Calculated properties

We ran r²SCAN on orthorhombic Pd4Pt2B (space group Fddd) and found that its mean Bader charge (Pd) is 0.00 e, its mean Bader charge (Pt) is -0.29 e and its mean Bader charge (B) is 0.57 e. We ran r²SCAN on tetragonal K2NaH2Cl (space group P4/mmm) and found that its mean electron effective mass is 0.48 m_e. When trigonal BaHgNpBr6 (space group P312) is calculated with r2SCAN+rVV10, the electron density of states mass is 8.4 m_e, the effective density of conduction states at 300 K is 6.1e+20 per cm³, the distance to the next conduction band of its spin is 0.00 eV, the distance to the conduction bottom of the other spin is 0.68 eV, the hole mass is 1.5 m_e and the hole density of states mass is 0.89 m_e. When La6CoAu2N (space group P21/c) is calculated with r²SCAN, the field gradient Vzz (Co) is -3.41 ×10²¹ V/m², the field gradient's asymmetry (Co) is 0.32, the quadrupole coupling size (Co) is 34.6 MHz, the highest NQR line (Co) is 7.35 MHz, the field gradient Vzz (N) is -0.30 ×10²¹ V/m² and the field gradient's asymmetry (N) is 0.38. When tetragonal PdZn8 (space group I4/mmm) is calculated with r²SCAN, the interband ε2 (0.5 eV) is 46, the interband ε2 (0.75 eV) is 57, the interband ε2 (1 eV) is 57, the interband ε2 (1.25 eV) is 42, the interband ε2 (1.5 eV) is 34 and the interband ε2 (2 eV) is 21. When monoclinic Ag5Zn2Ga5 (space group C2/m) is calculated with r²SCAN, the reflectance (450 nm) is 74 %, the reflectance (550 nm) is 77 %, the reflectance (633 nm) is 78 % and the reflectance (650 nm) is 78 %. We ran r2SCAN+rVV10 on rhombohedral AuBi2As (space group R-3m) and found that its states at the Fermi level per eV per atom of its element (Au 5d) is 0.085, its states at the Fermi level per eV per atom of its element (Bi 6s) is 0.024, its states at the Fermi level per eV per atom of its element (Bi 6p) is 0.55, its states at the Fermi level per eV per atom of its element (As 4s) is 0.058 and its states at the Fermi level per eV per atom of its element (As 4p) is 0.29. When tetragonal Mg5Au4In (space group P4/mmm) is calculated with r²SCAN, the permittivity at 633 nm (ε1) is -29 and the permittivity at 633 nm (ε2) is 10.